Simulation summary

[RPA+ on HSE06's orbitals] wurtzite ZnO, migration of the Au interstitial, singly positive (remark: this method missed its lab check): 3D migration barrier = 1.10 eV
[r2SCAN meta-GGA] CuMnCr4Se8 (F-43m), (311) surface, ending in Se (out of 3 Se) over Se, Mn, 2 Cr (out of 3 Cr) and Cu: workfunction = 5.62 eV